Calculations on the AlCu3Ni4 (100) surface (#139) (5.4 Å thick) with r2SCAN yield a work function of 4.9 eV.
With HSE06, we obtain for the AsSc2Se (11-20) surface (#166) (3.8 Å thick) a work function of 3.2 eV.
With HSE06, we obtain for the As2IrSc6 (10-10) surface (#189) (12.6 Å thick) a work function of 3.0 eV.
Calculations on the half-Heusler NiSbTi (110) surface (6.2 Å thick) with PBEsol yield a work function of 4.3 eV.